[PW6B95-D3(BJ)//ωB97X-D3(BJ)] gas-phase oxidative addition WCp2 + GeH4 → WH(GeH3)Cp2 (remark: the same calculation in ωB97M-V missed its lab check on activation energies; spin-contaminated; strong spin-orbit coupling is left out): singlet TS enthalpy relative to isolated reactants (T = 298 K) = 16.3 kJ/mol
[HSE06 on r2SCAN geometries] amorphous In-Zn oxide (In:Zn = 1:2), O atom (bonded to 4 In; 3.35 Å from the defect) at an O vacancy holding two H (charge +2; as one H on metal and a hydroxyl; the missing O was bonded to 1 In and 3 Zn; nearest metals Zn at 1.7 Å, In at 1.9 Å, Zn at 2.2 Å, Zn at 2.7 Å and In at 3.3 Å) (remark: such values missed their lab check; a learned potential made the glass): ¹⁷O quadrupole coupling constant (C_Q) = -3.09 MHz
[r2SCAN on r2SCAN+rVV10 geometries] clean (001)-oriented monoclinic HfO₂ surface, Cl atom (bonded to Si, and to 2 Hf of the surface; one of 2 alike) of intact adsorbed SiCl4, surface coverage 0.95 nm⁻² (remark: the surface is metastable, as it has a lower form; at best metastable, as a reacted form is lower): net Bader charge of the chlorine atom in the ground state = -0.71 e, final-state partial charge on Cl from Bader analysis, including the charge of the core hole = -0.02 e, number of electrons gained by the adsorbate on core-hole formation from Bader analysis, which overestimates the charge transfer = 0.22, spread of the Cl 2p3/2 initial-state shifts across like atoms (highest minus lowest) = 0.26 eV
[r²SCAN] P diffusion along the Σ3 (112)[1-10] symmetric tilt grain boundary in fcc Rh (remark: this method missed its lab check): ΔE_sub of P relative to the most stable P state there = 0.66 eV, energy difference between the substitutional P–vacancy pair on Rh sites and the most stable state of P there = 1.63 eV, relative energy of the P interstitial or interstitialcy, referenced to the most stable P state there = 0.00 eV
[GGA-PBEsol] trinickel aluminide (Ni₃Al) (Pm3̄m, no. 221), L12-ordered, fully relaxed [100] tensile test: volumetric strain at a tensile strain of 1% = 0.3 %, volumetric strain at a tensile strain of 2.5% = 0.7 %, volumetric strain at a tensile strain of 5% = 1.5 %, volumetric strain at a tensile strain of 7.5% = 2.4 %, volumetric strain at a tensile strain of 10% = 3.5 %
[LAK on r2SCAN geometries] amorphous InGaZnO4 (cooled at 3 K/ps), Ga atom (bonded to 4 O; 3.92 Å from the defect) at interstitial H (charge -1; as a hydroxyl; nearest metals Zn at 2.5 Å, In at 2.5 Å, Zn at 2.5 Å, In at 2.6 Å and Zn at 2.6 Å) (remark: such values missed their lab check; a learned potential made the glass; it may ionize in a larger cell; metals trap two of the electrons, and in HSE06 such forms are almost never as stable as charge +1; includes a lasting rearrangement of the glass): ⁷¹Ga quadrupolar coupling constant C_Q = 13.2 MHz
[HSE] an N vacancy near the interface of pseudomorphic Al0.5Ga0.5N on GaN(0001), 6.1 Å into the GaN from interface 2, the N face, (000-1), of GaN against Al0.5Ga0.5N, at a site bonded to 4 Ga (remark: one site in one model; this method missed its lab check): defect transition level above the valence band of GaN for charge +1 → 0, without lattice relaxation after the transition = 3.73 eV, relaxation energy after the vertical transition from charge +1 to 0 = 0.63 eV, defect transition level above the valence band of GaN for charge 0 → +1, without lattice relaxation after the transition = 2.29 eV, relaxation energy after the vertical transition from charge 0 to +1 = 0.81 eV, offset ΔQ of the potential energy minima in the configuration coordinate diagram, +1/0 = 3.2 amu^½ Å
[r2SCAN-D4/SMD//B3LYP-D4 with no outer waters] aqueous conversion of [WF3(OH)3]²⁻ (octahedral, triplet) to [WOF3(OH)]²⁻ (square pyramidal, singlet), H₂O(l) used to balance the equation (remark: not checked against measurements): ΔG° at 25 °C = 55.5 kJ/mol
[r²SCAN] rock salt ZnO with Si on 4.17% of the cation sites and compensating vacancies on 4.17% of the cation sites, stress-free, one quasi-random Zn44Si2O48 cell (remark: not checked against measurements): a-axis lattice constant = 4.251 Å
[GGA-PBEsol] α-cristobalite SiO2(101) with 4.9 single silanols per nm², band of the Si-O stretch of O bonded to B and Si (mixed with the B-O stretch of OH bonded to B and Hf; one mode per cell) at the reacting site after the step B-O-H* + HfCl4 → B-O-HfCl3* + HCl (earlier: BCl3 binds at O-H and loses Cl as HCl, then H2O replaces the grafted group's Cl with OH, releasing HCl (twice)), 1.6 nm² cell (remark: such values missed their lab check in r2SCAN+rVV10; the product may have lower forms): harm. freq. = 1048 1/cm
[HSE] sinoite (disilicon dinitride oxide), C–C complex (C_N–C_N), lowest formation energy configuration for each q (remark: the supercell may bias an open shell's anisotropy; not checked against measurements): Fermi level above EV at which the stable charge state changes between 0 and -1, for a hydrostatic volume change of -1.5% = 2.497 eV, Fermi level above EV at which the stable charge state changes between 0 and -1, for a hydrostatic volume change of +1.5% = 2.437 eV, ε(0/-1) − E_VBM at -2% biaxial (001) strain = 2.590 eV, ε(0/-1) − E_VBM at +2% biaxial (001) strain = 2.415 eV, (0/-1) charge transition level above the VBM at -1% strain under uniaxial stress along [100] = 2.503 eV, (0/-1) charge transition level above the VBM at +1% strain under uniaxial stress along [100] = 2.422 eV
[LDA] monoclinic (P21/c) Hf0.25Zr0.75O2 with Ti on 3.12% of the cation sites, stress-free, one quasi-random Zr24Hf7TiO64 cell (remark: not checked against measurements): minimum pseudocubic lattice parameter = 5.067 Å, intermediate pseudo-cubic cell parameter = 5.163 Å, longest pseudocubic lattice parameter = 5.228 Å
[r2SCAN+rVV10] W(CO)6 adsorbed on fluorinated bixbyite Y2O3(111), with 3.1 bridging F per nm², coverage 0.52 per nm², intact: net QTAIM charge of the adsorbate = -0.33 e, VL shift upon adsorption = 0.59 eV
[HSE] alpha-aluminum(III) oxide, Y–La complex (Y_Al–La_Al), charge -1, spin 1/2, about C1 symmetry, nucleus: Y with 7 O at 2.08 to 3.04 Å, part of the defect and with the most spin: spin-up minus spin-down electron count in the atom's Voronoi cell = 0.301 electrons, s-orbital spin population in the atom's PAW sphere = 0.023 electrons, p contribution to the site's PAW-sphere spin magnetisation = 0.061 electrons, d contribution to the site's PAW-sphere spin magnetisation = 0.255 electrons, f-projected spin magnetization within the atom's PAW sphere = 0.006 electrons
[r2SCAN ΔSCF on r2SCAN+rVV10 geometries] bromine-passivated Si(100)-2×1 surface with a single Br on every dimer atom, surface Br atom (bonded to Al of the adsorbate; 2.8 Å above the adsorbate-free surface's top heavy atom) beside reacted AlMe2Cl (split into CH3AlBrCl (with Br from the slab, with no bond to the surface) and CH3 (on Si)), surface coverage 0.85 nm⁻² (remark: its lab check passed, but had no case like this; other products may be lower): Br 3d5/2 BE (vs. E_vac of the adsorbate-free surface, one-point calibration to experiment) = 74.25 eV
[TASK] interstitial F near the a-Al₂O₃/a-InGaZn₄O₇ interface, at a depth of 0.1 Å in amorphous Al₂O₃ from interface 1, bonded to 1 Al + 1 Zn for q = +1 and to 2 Al for q = -1 (remark: one site in one model; includes a wider rearrangement of the stack; involves a charge at which the stack's own anions bond to each other; the defect moves or rebonds away from this site; not converged with the cell's size; the same calculation in HSE06 missed its lab check): spacing of the (q/q−1) and (q+1/q) charge transition levels, U_eff = ε(q/q−1) − ε(q+1/q), at q = 0 = -0.08 eV
[PBEsol ΔSCF on r2SCAN+rVV10 geometries] (100)-oriented Si₀.₅Ge₀.₅ with a bare surface (tilted dimers, p(2×2) superstructure), F atom (in FN; bonded to N) of reacted NF3 (split into FN (on Ge and Si), F (on Si) and F (on Ge)), surface coverage 0.82 nm⁻² (remark: one random arrangement of the alloy; other products may be lower; less sure, as electrons probably drifted into a level that the hole pulls down): F 1s BE (vs. E_vac of the adsorbate-free surface, one-point calibration to experiment) = 689.47 eV
[binary-encounter-Bethe (BEB) theory on G0W0 levels//ωB97X-D3(BJ)] gaseous BiOCl, name: chlorooxobismuth (remark: not checked against measurements): total ionization cross section at an incident electron energy of 12 eV = 0.410 Å², total ionization cross section at an incident electron energy of 15 eV = 1.99 Å², total ionization cross section at an incident electron energy of 20 eV = 4.29 Å², total ionization cross section at an incident electron energy of 30 eV = 7.27 Å², total ionization cross section at an incident electron energy of 50 eV = 9.52 Å², total ionization cross section at an incident electron energy of 70 eV = 9.87 Å²
[RPBE//rev-vdW-DF2] HCHO* → HCO* + H* step on Al-terminated D0₂₃-ZrAl₃(110) (remark: not checked against measurements): reaction energy E_rxn, non-interacting separate adsorbates = 0.65 eV
[LDA] polar orthorhombic (Pca21) ZrO2 with Al on 12.5% of the cation sites and compensating vacancies on 3.12% of the O sites, clamped to the polar phase's (001) plane at +2% biaxial strain, in its own lowest orientation, one quasi-random Zr28Al4O62 cell (remark: not checked against measurements; the best-oriented polar phase is strongly distorted): minimum pseudocubic lattice parameter = 4.925 Å, intermediate pseudo-cubic cell parameter = 5.084 Å, longest pseudocubic lattice parameter = 5.273 Å
[DD-RSH-CAM] ordered Ga₀.₁₂₅Al₀.₈₇₅N (Cm, no. 8), Au incorporated on the Al sublattice, ordered-alloy cell, site 2a, N coordination number 4, mean interatomic distance to these N atoms 1.90 Å (remark: a further charge may be stable): minimum stable charge q_min = -2 e
[PBEsol on HSE06 geometries] zircon (ZrSiO₄), vacancy–Al complex (Va_O–Al_Si), charge 0, spin 1/2, about Cs symmetry, nucleus: Zr with 8 O at 2.12 to 2.28 Å, 3.63 Å from the atom with the most spin: CQ(⁹¹Zr) = -25.6 MHz, spin-up minus spin-down electron count in the atom's Voronoi cell = 0.009 electrons
[GGA-PBEsol] BaTiO₃ with the perovskite structure, coherent (001) epitaxy on LaNiO₃, no misfit relaxation, film symmetry P4mm (remark: not checked against measurements): softest optical mode frequency at Γ (20 atoms per cell, LO-TO splitting not included) = 93 1/cm, maximum optical phonon frequency at Γ (20-atom cell, LO–TO splitting neglected) = 825 1/cm
[rev-vdW-DF2] solid Ag3(C8H10F3N2)3 (C8H10F3N2 has SMILES CC(C)(C)c1cc(C(F)(F)F)[n-]n1), ordered model of a disordered molecular solid, P21/c symmetry, primitive-cell Z = 4: average Ag-N bond distance = 2.080 Å, min. intermol. N-H dist. = 2.54 Å, min. intermol. C-H dist. = 2.66 Å, min. intermol. F-N dist. = 2.93 Å, shortest intermolecular d(Ag···Ag) = 3.29 Å